At the PBE level, beta-copper(II) diphosphate [No. 12] shows an average distance from the P site to its 4 nearest neighbors of 1.551 Å. At the PBEsol level, In4AlP5 [Cm] shows an average distance from the P site to its 4 nearest neighbors of 2.510 Å. At the PBEsol level, Ga2In3ScP6 [No. 8] shows an average distance from the P site to its 4 nearest neighbors of 2.486 Å. At the PBE level, Ga2AlP2Sb [Cm] shows an average distance from the P site to its 4 nearest neighbors of 2.410 Å. According to LDA, AlGaP2 [No. 8] has an average distance from the P site to its 4 nearest neighbors of 2.344 Å. At the PBEsol level, Al3GaP4 [No. 8] shows an average distance from the P site to its 4 nearest neighbors of 2.366 Å. At the PBE level, Nb3TaP4 [No. 6] shows an average distance from the P site to its 4 nearest neighbors of 2.501 Å. At the PBEsol level, Al4Ga4P7Sb [No. 6] shows an average distance from the P site to its 4 nearest neighbors of 2.379 Å. At the PBE level, Al2GaInP4 [No. 6] shows an average distance from the P site to its 4 nearest neighbors of 2.434 Å.